At the ωB97M-V/SMD//B3LYP-D4 with no outer waters level, the aqueous conversion of [MoOF3(H2O)2] (distorted octahedral, doublet) to [MoOF3(H2O)] (square pyramidal, doublet) (balanced by liquid water) (remark: not checked against measurements) shows a standard Gibbs energy change at 25 °C of 12.1 kJ/mol.